Calculated properties

Formula  Space group  System  Theory  Vacuum work function [eV]
Sc3Al  P63/mmc  (10-13) face  DFT-r2SCAN  3.5
ScTi2O5  C2/c  (10-1) face  DFT-r2SCAN  4.1
Y3InN  Pm-3m  (211) face  DFT-r2SCAN  2.9
ScTiO  P4/nmm  (001) face  DFT-r2SCAN  1.6
Bi3Te2Se2  C2/m  (20-1) face  r²SCAN+rVV10  4.0
VCoSb  F-43m  (100) surface  DFT-r2SCAN  4.0
Sn6Te5  C2/m  (131) face  r²SCAN+rVV10  4.2
PtZnGe  F-43m  (110) surface  DFT-r2SCAN  4.6
Co2FeSi  Fm-3m  (211) surface  DFT-r2SCAN  4.3
Y5Bi4Se  I4/m  (001) face  r²SCAN+rVV10  3.6
LaAu2Al3  C2/m  (11-3) face  DFT-r2SCAN  4.0
Pd4Cu3Al2  I4/mmm  (118) face  DFT-PBEsol  4.7